Simulation summary

With DFT-HSE06, we obtain for cubic ZrCu₂Ga intermetallic [Fm3̄m] (-0.75% uniaxial strain along [111]) a theoretical Eg of 0.00 eV.

Calculations on triclinic TlScLi₂S₂Se₂ [P1] with DD-r2SCANH yield a theoretical Eg of 2.99 eV.

With sX-LDA, we obtain for trigonal HfSeTe [P3m1] (at 6 GPa) a theoretical Eg of 0.00 eV.

Calculations on orthorhombic HgSbS₃ [Cmc2₁] (on the lattice of InSbS3) with HSE06+D3(BJ) yield a theoretical Eg of 0.00 eV.

Calculations on cubic ZnHg₃Se₄ (zinc mercury selenide) [P4̄3m] with DFT-HSE06 yield a theoretical Eg of 0.39 eV.

With MVS, we obtain for orthorhombic TiFe₂Co₂Au intermetallic [Imm2] (-1% biaxial strain in the (001) plane) (remark: doubtful) a theoretical Eg of 0.00 eV.

Calculations on orthorhombic CdY₃N (cadmium yttrium nitride) [Pmmm] with HSE12s yield a theoretical Eg of 0.00 eV.

With DFT-HSE06, we obtain for tetragonal Mg₄ZnO₅ (magnesium zinc oxide) [I4/m] (+1% biaxial strain in the (100) plane) a theoretical Eg of 5.11 eV.

Calculations on tetragonal Ga₂AgSbTe₂ [I4̄m2] (on the lattice of AgGa2AsTe2) with DFT-HSE06 yield a theoretical Eg of 0.72 eV.

With TM, we obtain for tetragonal Ag₂ZnPbTe₄ (silver zinc lead telluride) [I4̄2m] a theoretical Eg of 0.00 eV.

Calculations on monoclinic Sr₂ScNbO₆ (strontium scandium niobium oxide) [C2/m] (+3.6% shear strain between [001] and [010]) with SCAN0 yield a theoretical Eg of 5.63 eV.

With TASK, we obtain for trigonal Ge₅Si₂C [P3m1] (+0.75% uniaxial strain along [11-20]) a theoretical Eg of 0.00 eV.